When BAl3P2As2 (space group #156) is calculated with DFT-LDA, the hole eff. mass (directional harmonic avg.) is 0.291 m_e.